First-principles data

Li$_2$SiO$_3$(110) slab in Cmc2$_1$, 4.7 Å thick by DFT (PBEsol) -> E$_{vac}$ − E$_{CBM}$ 1.7 eV
moissanite-6H (SiC), Cr substitutional on Si (site 3 of 3), 1 of 24 replaced by HSE06 hybrid DFT (remark: doubtful: it includes the strain energy of another functional's geometry) -> substitutional energy 2.8 eV
YSc$_2$Sb$_3$, slab cut parallel to the (100) plane, ~8 Å thick ({110} of the parent cubic lattice), outermost Y replaced by Er by DFT (PBEsol) -> magnetization M 0.2 μB per atom
Ba2SnTe3 in P-3m1, (11-20) surface, 11.9 Å film by DFT-LDA -> E$_{vac}$ − E$_{CBM}$ 3.1 eV
Nb$_3$Ir in Pm$\bar{3}$n, Cd substitutional on Nb, 1 of 24 replaced by r²SCAN+SOC (remark: doubtful) -> substitutional energy 1.5 eV
1T-SnSSe, two-dimensional structure, 5-layer by rev-vdW-DF2 (remark: doubtful: the gap is so narrow that the bands may be inverted) -> harmonic average of the effective mass of holes over crystal directions 0.431 m_0
Ta2Ru3IrAl2 in P4mm by PET-OMAD-S (machine-learned potential) (remark: without LO-TO splitting) -> maximum zone-center phonon frequency (no LO-TO splitting) 362 cm-1
Rb2MnCu2Te4 in C2/m by PET-OMat-S (machine-learned potential) -> minimum optical phonon frequency ω$_{min}$ at the Γ point (imaginary modes negative) 30.09 cm-1
TaAl in I4$_1$/amd by optB86b-vdW (remark: doubtful: it includes the strain energy of another functional's geometry) -> ΔE$_f$ -0.2 eV/atom [experimental value: TaAl (phase not stated): formation enthalpy = -19.2 kcal/mol (298 K)]
BaPd$_2$S$_4$ in P2$_1$/m by optB88-vdW -> calculated widest DOS gap near the Fermi level E$_F$ 0.945 eV, calculated E$_{LUMO}$ − E$_{HOMO}$ 0.945 eV
rock-salt TiN in Fm-3m, Sc substituting for Ti, 12.5% Sc by DFT-LDA -> mean density of states in a window of roughly ±0.4 eV centred on E$_F$ 0.387 states/eV per atom
YCo$_2$BGe(100) slab in I4mm, 3.7 Å thick by vdW-DF3-opt1 (remark: doubtful: it includes the strain energy of another functional's geometry) -> E$_{surf}$ 2.3 J/m^2